First-principles data

DFT (r2SCAN) run on Nb6CuGa in No. 200 finished: mean Bader atomic volume of niobium = 17.0 Å3, mean Bader atomic volume of copper = 15.9 Å3, mean Bader atomic volume of gallium = 17.6 Å3
DFT (r2SCAN) run on Rh2Pt6Cu in No. 12 finished: mean Bader atomic volume of rhodium = 13.6 Å3, mean Bader atomic volume of platinum = 15.7 Å3, mean Bader atomic volume of copper = 10.2 Å3
r2SCAN+rVV10 run on LiCdSb in F-43m finished: mean Bader atomic volume of lithium = 4.1 Å3, mean Bader atomic volume of cadmium = 26.0 Å3, mean Bader atomic volume of antimony = 43.4 Å3
DFT (r2SCAN) run on Mg2AgAu3 in C2/m finished: mean Bader atomic volume of magnesium = 5.9 Å3, mean Bader atomic volume of silver = 23.2 Å3, mean Bader atomic volume of gold = 23.6 Å3
r2SCAN+rVV10 run on CsAgPaS3 in No. 63 finished: mean Bader atomic volume of cesium = 36.4 Å3, mean Bader atomic volume of silver = 19.5 Å3, mean Bader atomic volume of protactinium = 20.2 Å3, mean Bader atomic volume of sulfur = 30.0 Å3
DFT (r2SCAN) run on NiGe64 in R-3m finished: mean Bader atomic volume of nickel = 14.5 Å3, mean Bader atomic volume of germanium = 22.7 Å3
DFT (r2SCAN) run on ScMn6P4 in P-6m2 finished: mean Bader atomic volume of scandium = 10.4 Å3, mean Bader atomic volume of manganese = 10.7 Å3, mean Bader atomic volume of phosphorus = 17.1 Å3
DFT (r2SCAN) run on RbLiHgF6 in No. 149 finished: mean Bader atomic volume of rubidium = 26.9 Å3, mean Bader atomic volume of lithium = 3.0 Å3, mean Bader atomic volume of mercury = 14.3 Å3, mean Bader atomic volume of fluorine = 16.5 Å3